Formula	Symmetry	System	Method	Remark	Result
MoSi2	I4/mmm	suspended 0.77 nm diameter [001]-oriented nanowire, 27 atoms per repeat, as Mo9Si18, 300 K, current along the wire	PBEsol + non-self-consistent spin-orbit coupling on rescaled r2SCAN geometries	not checked against measurements	conductance in the ballistic limit 6.00 G₀; ballistic conductance per unit cross-sectional area 1.01 ×10¹⁵ S/m²; ballistic conductance per unit area normalised by its bulk value 7.21; CRTA conductivity divided by the bulk value at identical τ 5.23
Si	-	V(Si)-Sb(Si) complex, charge 0, spin 1/2, about Cs symmetry, nucleus: Si with 4 Si at 2.35 to 2.36 Å, 3.83 Å from the atom with the most spin, mean of 2 alike	r2SCAN on HSE06 geometries	the ground state is unsure	Voronoi spin population of the atom 0.035 electrons
O vacancy with 2 of its neighboring O swapped for 2 N, near the a-SiO2/a-InGaZnO4 interface	-	1.2 Å into the amorphous InGaZnO4 from interface 2	r2SCAN	one site in one model; one charge is only metastable; the glass itself may hold the carrier; the same calculation in HSE06 missed its lab check	0/-2 trap level above the valence band edge of amorphous InGaZnO4 2.07 eV; -1/-2 trap level above the valence band edge of amorphous InGaZnO4 1.60 eV
surface reaction MoO2Cl2_ads → MoO2Cl_ads + Cl_ads on Mo(321) with 10.8 × 10¹⁴ cm⁻² of preadsorbed H	-	1.11 nm² cell	optB88-vdW//rev-vdW-DF2	the same calculation in rev-vdW-DF2 missed its lab check on clean surfaces' barriers; a pose with a barely broken bond is lower; an adsorbed state may be short-lived; it may split as it lands; the layer rearranges into a higher form than its reference, and a lower one may exist; the top lies below the separated reactants or products	barrier height from the adsorbed reactant to the transition state -0.01 eV
dangling bond of N3≡Ga• type near the GaN(0001)/Al2SiO5 interface	-	0.8 Å into the GaN from interface 1, the Ga face, (0001), of GaN against Al2SiO5	HSE06	one site in one model	net spin magnetic moment in charge state +1 0.00 μ_B; shortest bond length of the Ga atom, to N, charge state +1 1.87 angstrom; IAO atomic charge of Ga for the defect in charge state +1 0.95 e
hydroxylated α-cristobalite SiO2(101) (single silanols, 4.9 OH/nm²)	-	surface O atom (bonded to Si, and to Si of the adsorbate; 0.1 Å above the adsorbate-free surface's top heavy atom) beside the adsorbed product of the step O-H* + SiHCl3 → O-SiHCl2* + HCl, coverage 0.61 per nm²	HSE06 ΔSCF on r2SCAN+rVV10 geometries	its lab check passed, but had no case like this; the product may have lower forms	O 1s core-level binding energy (CLBE, from the surface's pre-adsorption vacuum level, aligned to one measured peak) 538.59 eV; oxygen 1s core-electron binding energy shift (ΔCEBE) from the same level in the substrate 0.64 eV
aqueous half-reaction [AsO(OH)3] + 2 H⁺ + 2 e⁻ ⇌ [As(OH)3] + H2O	-	-	ωB97M-V/SMD//B3LYP-D4 with 12 explicit outer waters	the method's mean absolute error on like measurements is 0.19 V; a structure keeps a stray imaginary mode	standard reduction potential on the SHE scale 0.44 V
N on O's site in amorphous Ga-Zn oxide (Ga:Zn = 1:5)	-	at an O site originally bonded to Ga at 1.81 Å, Zn at 1.86 Å, Zn at 1.92 Å	HSE06	a learned potential made the glass; not checked against measurements, and a related check on crystals missed; a single hole may be bound too weakly; one site in one model	charge-state transition level (0/−) under the CBM 0.59 eV; charge-state transition level (0/−) referenced to the VBM 1.95 eV
W-doped m-Hf0.5Zr0.5O2 (space group P21/c), 12.5% W and 6.25% charge-compensating vacancies on the cation sites	-	stress-free, one quasi-random Zr14Hf12W4O64 cell	r2SCAN+rVV10	-	tr(ε^S)/3 (static, relative) 19.3; lowest principal low-frequency permittivity at constant strain, electronic plus ionic 16.8; intermediate principal static dielectric constant (strain-clamped) 19.9; highest principal static k value at fixed strain 21.1
alpha-NaHg	-	r2SCAN structure, axes c < a < b	PBEsol	-	ρ₀λ product along a (constant mean free path approximation) 15.3 ×10⁻¹⁶ Ω m²; ρλ along the b axis at constant λ 31.6 ×10⁻¹⁶ Ω m²; ρλ along the c axis at constant λ 13.6 ×10⁻¹⁶ Ω m²; ρλ product (constant mean free path, from the direction-averaged conductivity) 17.6 ×10⁻¹⁶ Ω m²
bilayer of a-HfO2 on top of a-SiO2	-	Si atom (bonded to 3 O at 1.60 to 1.65 Å and 1 Si at 2.58 Å; 1.4 Å from the defect's centre; 3.3 Å into the amorphous SiO2 from the interface) at an O vacancy (charge 0; 3.1 Å into the amorphous SiO2 from the interface) in a stack	HSE06 ΔSCF	atoms' shifts narrowly missed their lab check; one small model of the interface; the frozen core made Si's shifts 12% too large in test molecules	core-level shift (CLS) of Si 2p from its mean binding energy inside the pristine (defect-free) amorphous SiO2 -0.37 eV
amorphous Ga2O3	-	Ga atom (neighbours O at 1.81, 1.90, 1.92 and 2.03 Å; nearest metal Ga at 2.84 Å; 2.18 Å from the defect) at an O vacancy holding one H (charge 0; as H on metal; the missing O was bonded to 2 Ga; nearest metals Ga at 1.2 Å, Ga at 2.2 Å, Ga at 3.2 Å, Ga at 3.5 Å and Ga at 3.5 Å)	r2SCAN	not checked against measurements; a learned potential made the glass; this method's Ga and In couplings were 30 to 70% too small in two measured radicals; the isotropic part lacks core polarization; this form is never the stable one in HSE06	A_iso(⁶⁹Ga) 215 MHz; ⁶⁹Ga hyperfine tensor principal component with the smallest absolute value 200 MHz; ⁶⁹Ga hyperfine principal value (intermediate in magnitude) 203 MHz; ⁶⁹Ga hyperfine coupling A_zz (largest-magnitude principal value) 241 MHz
Cl_S + V_S pair on opposite faces of a free-standing 2H-MoS2 monolayer	-	-	rev-vdW-DF2	not checked against measurements	zero-charge formation energy from gaseous Cl2 and α-S 3.40 eV
cleavage of the Si–Si bond in the Si cluster model Si(OH)3-SiH3 by aqueous HF2⁻	-	6 further explicit waters, etchant at 1 mol/L, an alternative to the lowest path found, associative path	PBE0-D3(BJ)/SMD//B3LYP-D4	this method missed its lab check	Gibbs energy of activation at 25 °C taken as the largest increase from the reactants or any preceding minimum 63.9 kJ/mol
isolated neutral Ne–Rh diatomic system	-	lowest electronic state found, relative to the separate atoms	scalar-relativistic CCSD(T)	not checked against measurements	interaction energy at a separation of 2.6 Å 0.141 eV; interaction energy at a separation of 2.8 Å 0.076 eV
a-InGaZnO (In:Ga:Zn = 3:1:2)	-	O atom (bonded to 3 In and 1 Zn at 2.07 to 2.28 Å), defect-free, quenched sample 3	LAK on r2SCAN geometries	such values missed their lab check; a learned potential made the glass	C_Q(¹⁷O) 3.87 MHz
aqueous [Zr(C3H2O4)(OH)2(H2O)3] complex	-	distorted pentagonal bipyramidal, singlet, ligand bound by 2 carboxyl O; ligand, in any protonation state: malonate	ωB97M-V/SMD//B3LYP-D4 with no outer waters	-	IAO partial charge of Zr 1.74 e; intrinsic atomic orbital charge on the malonate ligand -1.33 e; average intrinsic atomic orbital (IAO) charge per coordinated water molecule 0.17 e; IAO charge per coordinated OH group (avg.) -0.47 e; maximum hydrogen IAO charge 0.441 e
amorphous Al2O3 with 7.2 OH/nm²	-	reaction C11H19O2* + H* → Hthd at a full inhibitor layer of 2,2,6,6-tetramethyl-3,5-heptanedione (enol) (bound by Hthd + OH* → C11H19O2* + H2O; 1.8 per nm²), 1.11 nm² cell	transition-state theory on r2SCAN+rVV10	this method missed its lab check on layers' densities and losses; crowded by its periodic images; one patch of a glass that a learned potential made; the slab has a lower form	Arrhenius activation energy E_a,f of the forward step, T = 250 °C 1.42 eV; log₁₀(A_f/s⁻¹) at 250 °C 13.1; log10 of the forward rate coefficient in s⁻¹ at 250 °C -0.6; log10(k_rev/s⁻¹) at 250 °C 12.3
Σ73 (1 1 12)[1-10] symmetric tilt grain boundary in bcc W	-	-	RPBE	the same calculation in r2SCAN missed its lab check; may depend on the cell's size	GB energy 1.915 J/m²
O vacancy close to the interface between Al2O3 and the cation-terminated (001) surface of In0.5Ga0.5As	-	0.1 Å into the In0.5Ga0.5As from interface 1, the upper cation-terminated (001) face of In0.5Ga0.5As against Al2O3, total charge +2, reaction: H in the O vacancy + H on a nearby anion → the vacancy + H2	r2SCAN	one path at one site in one model; the products have a lower arrangement; not checked against measurements	energy of the transition state relative to the final state 0.12 eV; E_FS − E_IS 1.24 eV
gaseous SiH3(OiPr)	-	name: isopropoxysilane	ωB97X-D3(BJ)	-	charge on the Si atom from Hirshfeld population analysis (HPA) 0.37 e; Hirshfeld charge of each terminal hydrogen attached directly to the central silicon -0.09 e; net charge on the O-i-Pr group from Hirshfeld population analysis -0.12 e
CH3NCH(O)O adsorbed on the Cu(111) surface	-	-	rev-vdW-DF2	some starts fell apart, so it may be short-lived	smallest bond length between N of the adsorbate and Cu of the surface 2.06 angstrom; smallest bond length between C of the adsorbate and Cu of the surface 2.31 angstrom; smallest bond length between O of the adsorbate and Cu of the surface 2.05 angstrom; largest C-H bond length inside the adsorbate 1.11 angstrom; largest C-N bond length inside the adsorbate 1.49 angstrom; largest C-O bond length inside the adsorbate 1.44 angstrom
wurtzite AlN with Ga on 50% of the cation sites	-	stress-free, one quasi-random Al24Ga24N48 cell, uniform polarization reversal through the layered hexagonal structure	HSE06 on r2SCAN+rVV10 geometries	-	computed bandgap energy (at the transition state) 3.60 eV
2×1-reconstructed Si0.5Ge0.5(100) surface, one H per dimer atom	-	etch step (*Si)GeF3 + HF(g) → *SiH + GeF4(g) (HF breaking the last Ge-Si back bond; once the site has reacted with 2 HF), at a site where one Ge atom starts bonded to F at 1.72, F at 1.74, F at 1.74, Si at 2.39 Å, 1.22 nm² cell	r2SCAN+rVV10	one random arrangement of the alloy	new Si–H bond length in the product 1.49 angstrom